Simulation summary

At the HSE06-D3(BJ)//r2SCAN+rVV10 level, the reaction [C4H12NSi]* + Ru(PhEt)(Et-chd) → [C4H12NSi]Ru(PhEt)* + Et-chd (Ru(PhEt)(Et-chd) = (1-ethyl-1,4-cyclohexadiene)(ethylbenzene)ruthenium) at a full inhibitor layer of bis(dimethylamino)dimethylsilane (bound by SiMe2(NMe2)2 + H* → SiC4H12N* + C2H7N; 2.1 per nm²), less one molecule per cell, on amorphous SiO$_{2}$ surface with an OH density of 4.1 nm⁻² (1.45 nm² of surface per supercell) (remark: not checked against measurements; a spectator ligand has slipped on or left its metal; from a constrained structure, not a true saddle; one patch of a glass that a learned potential made; the reference layer relaxed to a lower form; the slab has a lower form; the true top may be higher) shows a transition-state energy (relative to the separated reactants) of 2.52 eV and an activation barrier (from the adsorbed state) of 3.66 eV.